Computed values

La8Y2In (space group C2/m, monoclinic) was studied in r2SCAN, where its average volume per atom equals 35.3 Å^3/atom.
Within r2SCAN, K3AgCd2F9 (space group P-3m1, trigonal) is found to have an average volume per atom of 16.7 Å^3/atom.
Within r2SCAN, NbMoB (space group Cmcm, orthorhombic) is found to have an average volume per atom of 12.9 Å^3/atom.
Within r2SCAN+rVV10, Tl2Hg2ZrCl6 (space group C2/m, monoclinic) is found to have an average volume per atom of 29.6 Å^3/atom.
Within r2SCAN+rVV10, C9H4CoN2O4 (space group P2_1/c, monoclinic) is found to have an average volume per atom of 9.6 Å^3/atom.
Within r2SCAN, VPd6Cu (space group P4/mmm, tetragonal) is found to have an average volume per atom of 14.3 Å^3/atom.
Within r2SCAN+rVV10, Ag3At2Cl (space group Imm2, orthorhombic) is found to have an average volume per atom of 28.7 Å^3/atom.
LaNiPdAl (space group P6_3mc, hexagonal) was studied in r2SCAN, where its average volume per atom equals 19.7 Å^3/atom.
Y4PtAl (space group F-43m, cubic) was studied in r2SCAN, where its average volume per atom equals 26.3 Å^3/atom.
AgFeO3 (space group R-3, rhombohedral) was studied in r2SCAN+U, where its average volume per atom equals 11.3 Å^3/atom.
Within r2SCAN, Hf4InC2Bi (space group P-6m2, hexagonal) is found to have an average volume per atom of 17.8 Å^3/atom.
C16H12Ca3N2O16 (space group P-1, triclinic) was studied in r2SCAN+rVV10, where its average volume per atom equals 10.7 Å^3/atom.
Within r2SCAN+U+rVV10, Cs4NaCr3Br12 (space group Im-3m, cubic) is found to have an average volume per atom of 30.5 Å^3/atom.
Within r2SCAN+rVV10, C8H6N4O8 (space group P2_1/c, monoclinic) is found to have an average volume per atom of 10.5 Å^3/atom.
InHf2Te4 (space group P2/m) was studied in r2SCAN+rVV10, where its average volume per atom equals 31.8 Å^3/atom.
Within r2SCAN+rVV10, K2AgAuCl6 (space group C2/m, monoclinic) is found to have an average volume per atom of 26.6 Å^3/atom.